Calculated properties

KInP₂S₇ (C2), at a pressure of 1 GPa by r2SCAN -> maximum first-shell bond length around potassium 3.528 Å, volume strain εV -5.026 %
Mo₂C (I4/mcm) by HSE06 -> mean atomic volume 11.5 A^3/atom
Mg3Pd4Hg2 (P-3m1) by PBEsol -> mean atomic volume 16.7 A^3/atom
C₂₆H₁₆Te₂ (P2₁/c) by MS0 (remark: doubtful) -> average electron effective mass 1.66 m₀
YGaO₃ (Imma) by r2SCAN -> average electron effective mass 0.46 m₀
Fe₂Co₅Ni (I4/mmm) by HSE06 -> calculated band gap 0.00 eV
Co₂NiAl₂ (R3m) by HSE06 -> calculated band gap 0.00 eV
Y₂In₂SeS₅ (Cm) by HSE06+D3 -> mean atomic volume 26.1 A^3/atom